Calculated properties

Crystal, Symmetry, Case, Functional, Remark, Result, experimental value
2H-SiC, P63mc, "Ga substituting for Si, 5.56% Ga", PBEsol, doubtful, net spin moment of the cell 0.152 μB; largest spin moment on one atom 0.008 μB, -
TiTaN2(10-10), P-3m1, t_film = 5.1 Å, PET-OMat-S (machine-learned potential), -, surface energy 1.56 J/m², -
ruthenium arsenide (RuAs), Pnma, "(001) surface, t_film = 9.5 Å", r2SCAN, -, surface energy 1.53 J/m², -
half-Heusler HfNiSn, F-43m, "Sb substituting for Sn, 1 in 8", PBE, -, lattice constant a 6.112 Å; mean distance from the doped site to its 4 nearest neighbours 2.630 Å; change in volume per atom -0.122 %, -
ordered Sn0.2Ge0.8Se0.4Te0.6, Cm, "P-on-Se substitution (P(Se)) (site 2 of 2), 1 of 6 replaced", PBE, doubtful: it includes the strain energy of another functional's geometry, substitution energy 0.93 eV, -
GaBP2, R3m, -, r2SCAN, -, volume 15.8 Å³ per atom, -
ZrTa4C5, I4/m, -, PBEsol, -, lattice constant a 7.087 Å; lattice constant c 4.483 Å, -
CoNiSi4, R-3m, "neutral Ni-on-Si antisite (10-fold site), 24-atom cell", PBEsol, -, mean outward shift of the defect site's first shell of neighbours -0.007 Å; largest shift of a host atom 0.060 Å, -
zinc blende beryllium selenide, -, -, PBEsol, -, lattice constant a 5.129 Å; density 4.331 g/cm³; mean distance to the nearest neighbour 2.221 Å; mean distance from Se to its 4 nearest neighbours 2.221 Å, "a = 5.11 Å (zincblende), density = 4.315 g/cm³ (sphalerite)"
VSn2PtS8, P2, "freestanding sheet, 1 layer thick", PBE+D3(BJ), -, net magnetic moment 0.08 μB per atom, -
MgCdZnO3, Imm2, "(100) surface, 5.0 Å film", LDA, -, ionization potential 5.77 eV, -
aluminum niobate (AlNbO4), Cmmm, -, CHGNet 0.3.0 (machine-learned potential), -, volume 10.7 Å³ per atom, -
ordered Ge0.25Si0.75, P3m1, "Al-on-Ge substitution (Al(Ge)), -1.5% (0001) epitaxial strain, dopant fraction 1/9", PBE, -, substitution energy 0.60 eV, -
lutetium fluoride (LuF3), P-3m1, "(10-10) surface, t_film = 9.9 Å", PBEsol, doubtful, surface energy 0.42 J/m², -
CdTe, P3m1, "neutral Cd vacancy, 36-atom cell", PBEsol, -, mean outward shift of the defect site's first shell of neighbours -0.276 Å; largest shift of a host atom 0.312 Å, -
AgCuAl, -, "slab model of the (100) surface, thickness ≈ 8 Å, Ir substituted for the outermost Ag", PBE, -, density of states within about 0.2 eV of the Fermi level 0.423 states/eV per atom, -
Nb2WMo2(0001), R-3m, t_film = 9.2 Å, optB86b-vdW, doubtful: it includes the strain energy of another functional's geometry, surface energy 3.61 J/m², -
ordered Mg0.5Hg0.5SiS3, R3, -, WC, -, hole mass (harmonic mean over directions) 0.629 m_e, -
MgCdSe2, I-42d, "(110) surface, 8.5 Å film", PBE, -, electron affinity 3.98 eV, -
theta-tantalum nitride(11-20), -, t_film = 5.9 Å, PBEsol, -, work function 4.45 eV, "TaN (phase not stated): work function = 4.3 eV (film, approximate, gate metal)"
Mg3Au(0001), P6_3/mmc, t_film = 17.0 Å, r2SCAN+rVV10, -, work function 3.40 eV, -
TaPbSe2(11-20), P-6m2, t_film = 3.5 Å, PBE, -, work function 4.45 eV, -
KSbS2, C2/c, "(001) surface, 14.8 Å film", LDA, -, ionization potential 5.01 eV, -
Ag2Al3, -, "slab model of the (001) surface, ca. 10 Å thick, in the ordered crystal's own setting, outermost Al sites occupied by In", PBE, -, mean distance to the nearest neighbour 2.778 Å; height between the outermost atoms 9.593 Å; distance from a replaced site to the nearest atom of the rest of the film 2.990 Å, -